Calculated properties

r²SCAN+rVV10 gives CuBiBr2I2 in P2/m, monoclinic (at 4.5 GPa) a me* of 0.39 m_e.